r²SCAN run on monoclinic Ga2S3 (Cc), Se(Ga) center (site 2 of 2), x_Se = 25% finished: unit cell dimension b = 6.713 angstrom, lattice constant c = 7.334 angstrom, doped-site bond distance d_avg, averaged over the 4 nearest neighbours = 2.611 angstrom, relative variation of the volume per atom = 11.47 %
HSE run on LiAuS2 (C2/m) finished: unit cell dimension b = 3.505 angstrom, lattice constant c = 6.611 angstrom, ρ = 5.737 g/cm3, mean nearest-neighbour distance = 2.397 angstrom, conventional unit cell angle β = 118.8 °
r²SCAN run on Sn4As3S (Cmmm), Pb(Sn) center (next to 5 As and 1 S), 1/16 substitution (remark: doubtful: the cells may differ in a second way, such as a distortion that only some of them made, so their differences needn't come from the stated change) finished: unit cell dimension b = 11.71 angstrom, relative variation of the volume per atom = 1.394 %
r²SCAN run on CsLi2H3O3 (P21/m), Se substituting for O (site 2 of 3), 1 in 12 finished: unit cell dimension b = 5.466 angstrom, lattice constant c = 6.639 angstrom, mean separation between the doped site and its nearest neighbour (NN) = 2.214 angstrom, relative variation of the volume per atom = 8.647 %